When Mn7Pd9 (I4/mmm) (at 6 gigapascals) is calculated with PBEsol (remark: not the ground state), the density of states within about 0.4 eV of the Fermi level is 0.518 states/eV per atom, the spin polarisation near the Fermi level is -16.72 % and the largest spin moment on one atom is 3.843 μB.
When Pd6BBi2 (Fm-3m) is calculated with HSE06, the calculated band gap is 0.0 eV.
When YGa3N4 (Pmm2) is calculated with r2SCAN, the volume is 13 Å³ per atom.
When MgIn2HfO6 (R-3) (-1.5% uniaxial strain along [1-100], other dimensions held) is calculated with PBEsol, the mean electron mass is 0.33 electron masses.
When Rb2LiCrH6 (P-3m1) is calculated with CAM-B3LYP, the net moment is 0.3 μB per atom.
When ordered Hf0.5Zr0.5Mo2O8 (Pm) (ε_biax = +0.8% in the (001) plane) is calculated with CAM-B3LYP, the calculated smallest direct gap is 8.119 eV.
When delafossite copper indium oxide (R-3m) (applied [0001]–[11-20] shear of +1.12%) is calculated with PBEsol, the energy relative to the unstrained cell is 0.096 meV/atom and the shear stress is 0.202 GPa.
We ran SCAN on TaCl3Br (C2/m) and found that its mean electron mass is 2.18 electron masses.